Calculated properties

I substituting for Te (site 1 of 4) in WTiMo2Te8 (space group P-6m2) (1 in 24) was studied in r2SCAN+rVV10, where its cell parameter a equals 3.597 Å, its length of lattice vector c equals 28.05 Å, its mean dopant–neighbour distance over the 3 closest atoms equals 2.768 Å and its atomic volume change ΔΩ/Ω0 equals -0.073 %. Within HISS, the (010) surface plane of orthorhombic CsRbTlBi intermetallic (space group Imm2, No. 44) (9.4 Å thick) is found to have a conduction band minimum below the vacuum level of 2.1 eV. Mg3CdHgSeTe4 (space group Cm) was studied in GGA-PBEsol, where its theoretical VBM–CBM gap equals 1.0 eV. monoclinic AgCu2Al5 intermetallic (space group Cm, No. 8) was studied in GGA-PBEsol, where its density of electronic states g(E) within roughly 0.4 eV on either side of the Fermi level equals 0.293 states/eV per atom. Within HSE, the (11-20) surface plane of rhombohedral lanthanum iron tin oxide La2FeSnO6 (space group R-3, No. 148) (8.7 Å thick) (remark: not the ground state) is found to have a magnetic moment of 0.5 μB/atom. The (10-10) surface of Co5Ni (space group P-62m) (11.1 Å film) was studied in r²SCAN, where its work function φ equals 4.4 eV. Within HSE, a neutral V vacancy (8-fold site) in V5P3 (space group P63/mcm) (32-atom cell) is found to have a density of electronic states g(E) within roughly 0.4 eV on either side of the Fermi level of 0.585 states/eV per atom. Pd substituting for Ru (8-fold site) in WRu5Si4 (space group P4/mmm) (20% Pd) was studied in PBEsol+DMFT, where its largest screened d-shell local moment in the paramagnetic phase equals 0.055 μ_B and its largest instantaneous d-electron local moment equals 1.445 μ_B. Within GGA-PBEsol, a neutral aluminum vacancy (site 3 of 4) in monoclinic Al6PAs5 (space group Cm, No. 8) (calculated in a cell of 36 atoms) is found to have a mean outward NN displacement Δr around the defect of -0.152 Å and a largest displacement of a host atom of 0.305 Å. Within WC, the neutral magnesium self-interstitial in monoclinic MgCu2SiS2Se2 (space group C2, No. 5) (calculated in a cell of 32 atoms) is found to have a theoretical largest eigenvalue gap in the neighborhood of the Fermi level of 0.715 eV and a theoretical electronic gap between occupied and empty levels of 0.715 eV. Within HSE, strontium incorporated on the molybdenum sublattice in hexagonal magnesium molybdenum oxide Mg2Mo3O8 (space group P63mc, No. 186) (sublattice concentration 1/6) (remark: doubtful: it includes the strain energy of another functional's geometry) is found to have a ΔE_sub of 1.6 eV. Within GGA-PBEsol, the (101) surface plane of tetragonal Fr2PoCl4Br2 (space group I4/mmm, No. 139) (12.4 Å thick) is found to have a theoretical VBM–CBM gap of 2.9 eV.